Calculated properties

Formula & Space group & Case & Functional & Remark & top zone-centre optical mode [cm-1] \\
\hline
IrLa$_6$O$_{12}$ & R-3 & uniaxial [0001] strain of +0.8% & HSE06 & without LO-TO splitting & 699 \\